First-principles data

When polar orthorhombic (Pca21) ZrO2 with Al on 3.12% of the cation sites, Ga on 3.12% of the cation sites and compensating vacancies on 1.56% of the O sites (stress-free, one quasi-random Zr30AlGaO63 cell, uniform polarization reversal with the polar and spacer layers swapping roles) is calculated with HSE06 on r²SCAN+rVV10 geometries (remark: not checked against measurements), the switching barrier Eb is 25.3 meV per formula unit.
We ran PBEsol + Landauer transport on the (111)[1-10] symmetric tilt grain boundary in C11b MoSi2 (remark: the same calculation in r2SCAN missed its lab check on pure metals' clean boundaries; sensitive to the cell, as the crystal has few channels) and found that its resistance–area product (RA) is 13.7 fΩ m², its R̄ is 64.5 % and its specific Landauer conductance (per unit area) is 0.04724 ×10¹⁵ S/m².
We ran DFT (r2SCAN) on layered hexagonal (held flat) AlN with Mg on 25% of the cation sites and Si on 25% of the cation sites (stress-free, one quasi-random Al24Mg12Si12N48 cell) (remark: not checked against measurements) and found that its relative energy with respect to the wurtzite phase is 278.7 meV per formula unit.
When Hg on Hf's site in monoclinic HfO2 in P21/c (in its lowest form at each charge) is calculated with hybrid DFT (HSE06) (remark: not checked against measurements), the formation energy change ΔE_form of the defect in charge state 0 for a -1.5% hydrostatic change in cell volume is 186 meV, the formation energy change ΔE_form of the defect in charge state 0 for a +1.5% hydrostatic change in cell volume is -182 meV, the formation energy at -2% (001) biaxial strain relative to the unstrained crystal, q = 0 is 408 meV, the formation energy at +2% (001) biaxial strain relative to the unstrained crystal, q = 0 is -465 meV, the formation energy relative to the unstrained crystal at -1% strain under [100] uniaxial stress, defect charge 0 is 94 meV and the formation energy relative to the unstrained crystal at +1% strain under [100] uniaxial stress, defect charge 0 is -98 meV.